Calculated properties

DFT-LDA predicts that triclinic Ag2Ge4As3P3 (space group P1, #1) (remark: doubtful: it includes the strain energy of another functional's geometry) has an enthalpy of mixing ΔH_mix from the Cc end members AgGe2P3 and AgGe2As3 of 13.42 meV/atom.
DFT (PBEsol) predicts that triclinic Ag2Ge4As5P (space group P1, #1) has an enthalpy of mixing ΔH_mix from the Cc end members AgGe2P3 and AgGe2As3 of 3.031 meV/atom.